## diffusion of the pair of substitutional Al and a vacancy on Ta sites along the (10-13) twin boundary in WC-type TaN
PBEsol results
remark: not checked against measurements; not relaxed in its magnetic state
point-defect segregation energy from bulk TaN (negative if exothermic): -2.91 eV